Calculated properties

Ga-Zn-O in the amorphous phase (Ga:Zn at. ratio 2:1), Ga atom (neighbours O at 1.83, 1.85 and 1.85 Å; nearest metal Ga at 2.81 Å; 3.41 Å from the defect) with the most spin in its sphere at an O vacancy holding one H (charge 0; as H on metal; the missing O was bonded to 2 Ga and 1 Zn; nearest metals Ga at 1.6 Å, Zn at 1.8 Å, Ga at 3.0 Å, Zn at 3.3 Å and Ga at 3.4 Å) by HSE06 on r2SCAN geometries (remark: a learned potential made the glass; this form is never the stable one in HSE06) → integrated s spin density within the atom's PAW sphere 0.076 electrons, p component of the local spin magnetization in the PAW sphere 0.096 electrons, local d spin magnetization in the PAW sphere 0.015 electrons
amorphous InGaZnO₄, Zn atom (neighbours O at 1.86, 1.94 and 2.02 Å; nearest metal Zn at 2.84 Å; 2.21 Å from the defect) at an O vacancy with one H 3.5 Å away (charge 0; as H on metal; the missing O was bonded to 1 In, 1 Ga and 2 Zn; the metals nearest to the vacant site are Zn at 1.6 Å, Ga at 2.1 Å, Zn at 2.2 Å, Zn at 2.2 Å and Zn at 3.6 Å) by HSE06 on r2SCAN geometries (remark: a learned potential made the glass; this form is never the stable one in HSE06) → integrated s spin density within the atom's PAW sphere 0.016 electrons, p component of the local spin magnetization in the PAW sphere 0.029 electrons, local d spin magnetization in the PAW sphere 0.006 electrons